DFT results

1. BiCd<sub>4</sub>O(BO<sub>3</sub>)<sub>3</sub> (space group Cm, No. 8): r2SCAN+SOC valence spin splitting 7 meV, conduction spin splitting 49 meV, conduction spin splitting coefficient α 0.62 eV Å
2. Y<sub>3</sub>HfGa<sub>12</sub> (space group P4/mmm, No. 123): r²SCAN volume 19 Å³/atom
3. Co<sub>3</sub>AsO<sub>8</sub> (space group C2/m, No. 12): r2SCAN+U bulk over shear modulus 1.56, longitudinal sound speed 6.81 km/s, transverse sound speed 4.00 km/s, mean sound speed 4.44 km/s, Debye temperature 607 K, minimum lattice thermal conductivity 1.7 W/(m K)
4. Mg<sub>4</sub>Pt<sub>15</sub>Sn (space group P4/mmm, No. 123): r²SCAN reflectance (450 nm) 65 %, reflectance (550 nm) 64 %, reflectance (633 nm) 64 %, reflectance (650 nm) 64 %
5. Hf<sub>2</sub>CSb (space group P6<sub>3</sub>/mmc, No. 194): r²SCAN (remark: metallic, and in good metals electrons carry most of the heat) electronic thermal conductivity by Wiedemann Franz at 300 K 32 W/(m K), bulk over shear modulus 2.46, longitudinal sound speed 4.49 km/s, transverse sound speed 2.30 km/s, mean sound speed 2.58 km/s, Debye temperature 297 K, minimum lattice thermal conductivity 0.76 W/(m K)
6. Zr3Cu2Zn9 (space group Immm): r²SCAN interband ε2 (3 eV) 11, interband ε2 (5 eV) 13
7. titanium tin carbide MAX phase: r²SCAN band centre from the Fermi level (filled shells, C 2p) -3.76 eV
8. Ag<sub>2</sub>Pb<sub>3</sub>Se<sub>4</sub> (space group C2/m, No. 12): r2SCAN+rVV10 mean Bader charge (Ag) 0.26 e, mean Bader charge (Pb) 0.95 e, mean Bader charge (Se) -0.85 e